Simulation summary

With r2SCAN+SOC, we obtain for Rh substituting for Sn in SnAu5 (space group R32, No. 155) (1 in 4) (remark: doubtful) an energy of substitution of 0.59 eV.
Calculations on In substituting for Si in Ge5Si (space group P31m) (1 in 6) with HSE (remark: doubtful: it includes the strain energy of another functional's geometry) yield an energy of substitution of 0.90 eV.
With GGA-PBEsol, we obtain for Se substituting for S (site 2 of 2) in HgCdS2 (space group Pna2_1, No. 33) (1 in 16) an energy of substitution of 0.10 eV.
Calculations on Sn substituting for Ga (5-fold site) in Ga3Fr2 (space group Fmmm, No. 69) (1 in 18) with mBEEF (remark: doubtful: it includes the strain energy of another functional's geometry) yield an energy of substitution of 0.30 eV.